H2Se on Si0.5Ge0.5(100)-(2×1):H, one H on every dimer atom, molecularly adsorbed at 0.82 per nm² / r2SCAN+rVV10 (remark: one random arrangement of the alloy) / min. nonbonded d(Se···H), Se in adsorbate, H in surface 2.83 angstrom / largest-magnitude change in Se-H bond length on adsorption (signed) 0.004 angstrom